{"compound": "amorphous InGaZnO₄ quenched at 3 K/ps", "system": "O atom (bonded to 2 Ga and 1 Zn at 1.83 to 1.97 Å), sample 3, generated by quenching, no defect introduced", "method": "LAK on r2SCAN geometries", "remark": "such values missed their lab check; a learned potential made the glass", "¹⁷O C_Q [MHz]": 5.51}
{"compound": "amorphous indium gallium zinc oxide with an atomic ratio of In:Ga:Zn = 2:1:1", "system": "O atom (bonded to 2 In and 2 Zn; 3.91 Å from the defect) at interstitial H (charge -1; as H on metal; nearest metals Zn at 1.6 Å, Ga at 1.8 Å, In at 3.0 Å, In at 3.2 Å and Zn at 3.3 Å)", "method": "HSE06 on r2SCAN geometries", "remark": "such values missed their lab check; a learned potential made the glass; usually not the lowest form at this charge", "¹⁷O C_Q [MHz]": 2.03}